Computed values

According to hybrid DFT (HSE06), a Ni_Mo center in 2H-MoS2 has a d_NN(Ni–S) at q = 0 of 2.18 Å, a Ni displacement from the ideal lattice site, charge state 0 of 0.56 Å, a d_NN(Ni–S) at q = -1 of 2.37 Å, a Ni displacement from the ideal lattice site, charge state -1 of 0.04 Å, a d_NN(Ni–S) at q = -2 of 2.18 Å and a Ni displacement from the ideal lattice site, charge state -2 of 0.61 Å.